According to PET-MAD-S 1.6 (machine-learned potential), the (111) surface of L12 TaCo3 in Pm-3m (10.5 Å film) has a surface energy of 3.1 J/m².
According to MACE-MPA-0 (machine-learned potential), the MgO (001) surface (10.6 Å film) has a surface energy of 0.7 J/m². Experimentally, the (001) surface of MgO (Fm-3m) has a surface energy of 1.15 J/m² ((001) face, extrapolated to 0 K).
According to PBEsol+D3(BJ), the orthorhombic ordered Na<sub>0.5</sub>Li<sub>0.5</sub>H<sub>2</sub>N (010) surface in Fdd2 (10.5 Å film) (remark: doubtful: it includes the strain energy of another functional's geometry) has a surface energy of 0.4 J/m².
According to vdW-DF, the (11-20) surface of InGaZnO4 in R3m (6.6 Å film) (remark: doubtful: it includes the strain energy of another functional's geometry) has a surface energy of 1.1 J/m².
According to DFT (PBE), the tetragonal MnFe<sub>2</sub>Ni (110) surface in P4/mmm (3.4 Å film) (remark: doubtful: it includes the strain energy of another functional's geometry) has a surface energy of 2.5 J/m².
According to DFT (PBE), the rutile TiO<sub>2</sub> (100) surface in P4<sub>2</sub>/mnm (4.6 Å film) (remark: doubtful: it includes the strain energy of another functional's geometry) has a surface energy of 0.6 J/m². In experiments on TiO2 (rutile, P42/mnm), the mean surface energy is 2.2 J/m² (anhydrous surface).
According to DFT (PBE), the trigonal Rb<sub>2</sub>LiFeF<sub>6</sub> (11-20) surface in P-3m1 (6.1 Å film) has a surface energy of 0.2 J/m².
According to PET-OMat-S (machine-learned potential), the face-centered cubic Li (001) surface (19.4 Å film) has a surface energy of 0.4 J/m².